According to GW (G₀W₀@PBEsol), thortveitite-type Mg2As2O7 has a calculated E_gap of 5.85 eV.
According to DFT-PBEsol, Ba3HfTi2O9 (Cm) (-2.25% biaxial strain in the (001) plane, other dimensions held) has a calculated E_gap of 2.15 eV.